Simulation summary

- NaTiNbSe₄ (Cm): DFT (r2SCAN) Ti quadrupolar coupling magnitude 13.9 MHz, highest NQR transition frequency for Ti 2.97 MHz, principal component of the electric field gradient at the niobium site -5.77 ×10²¹ V/m², Nb-site field-gradient asymmetry parameter 0.21, Nb quadrupolar coupling magnitude 44.7 MHz, highest NQR transition frequency for Nb 7.42 MHz
- TmNiIn (P-62m): DFT (r2SCAN) mean atoms-in-molecules (AIM) basin volume for Tm 16.0 Å3, mean atoms-in-molecules (AIM) basin volume for Ni 19.2 Å3, mean atoms-in-molecules (AIM) basin volume for In 22.5 Å3
- silver zinc phosphate (P2₁/c): r2SCAN shifted to the HSE06 gap direct absorption edge (α = 1 μm⁻¹) 4.49 eV, theoretical absorption onset energy minus bandgap 0.90 eV, direct absorption edge (α = 10 μm⁻¹) 5.96 eV, absorption coefficient at 589 nm from direct transitions 0.00 per μm, limiting efficiency of a 0.5-micrometre-thick solar cell based on the direct absorption spectrum 0.0 %
- NbVMo₆ (Amm2): DFT (r2SCAN) unscreened Drude plasma frequency ħω_p 7.10 eV, lowest of the three principal unscreened plasma energies 6.93 eV, lowest plasmon energy ħω_pl 11.17 eV, −ε_1/ε_2 at 633 nm 0.03, fraction of incident sunlight absorbed by an opaque specimen 33 %, visible light transmittance of a 10 nm film 14 %